Boltzmann equation in PET-OMat, on a structure that the potential relaxed and DFT didn't gives CsNiO2 (C2221) (temperature: 300) a mean relative phonon linewidth at 300 K (BTE, machine-learning potential) of 10.91 %.
Boltzmann equation in PET-OMat, on a structure that the potential relaxed and DFT didn't gives LaLuV2O6 (Pmn2_1, No. 31) (temperature: 300) a mean relative phonon linewidth at 300 K (BTE, machine-learning potential) of 2.84 %, a relative coherence contribution to the lattice thermal conductivity at 300 K (BTE, machine-learned potential) of 12.25 %, a MLIP-BTE ratio of four-phonon to total scattering for heat-conducting modes at T = 300 K of 5.1 % and a phonon MFP at 50% of cumulative κL at 300 K from the Boltzmann transport equation with an MLIP of 50.9 nm.